[DFT-r2SCAN] La8RuRh2Pt (P2/m): electron occupation of the 4d subshell per rhodium atom = 8.3, barycentre of the filled part of the Rh 4d band referenced to the Fermi energy = -2.93 eV, electron occupation of the 5d subshell per platinum atom = 8.8, barycentre of the filled part of the Pt 5d band referenced to the Fermi energy = -4.04 eV
[DFT-HSE06] Fr2I6InYb (No. 225): calculated E_g = 0.00 eV